Simulation summary

TaSeS [P-3m1] by r²SCAN+rVV10 → Vzz(Ta) -15.7 ×10²¹ V/m², asymmetry parameter of the electric field gradient at Ta 0.00, size of the Ta NMR quadrupolar coupling CQ 1207 MHz, maximum tantalum nuclear quadrupole resonance (NQR) frequency 259 MHz, Vzz(Se) -7.35 ×10²¹ V/m², asymmetry parameter of the electric field gradient at Se 0.00